Simulation summary

Calculations on InPdRuCd (F-43m) with MS2 (remark: doubtful: it includes the strain energy of another functional's geometry) yield an energy of formation of -0.13 eV per atom.
With HSE06, we obtain for AlGa2BN4 (P-42m) (sheared by +1.5% between the [100] and [001] axes) a calculated band gap of 4.26 eV.